First-principles data

We ran r2SCAN meta-GGA on monoclinic Ni5Sn (C2/m, No. 12) and found that its elastic shear modulus is 70.7 GPa, its elastic modulus (E) is 188 GPa, its Poisson's ratio is 0.33, its mass density is 9.58 g/cm3, its hydrostatic bulk modulus is 188 GPa and its elastic anisotropy index Aᵁ is 1.1.

We ran r2SCAN meta-GGA on hexagonal H3O19SV3Zn7 (P6_3mc, No. 186) and found that its elastic shear modulus is 31.9 GPa, its elastic modulus (E) is 86.7 GPa, its Poisson's ratio is 0.36, its mass density is 4.34 g/cm3, its hydrostatic bulk modulus is 102 GPa and its elastic anisotropy index Aᵁ is 0.36.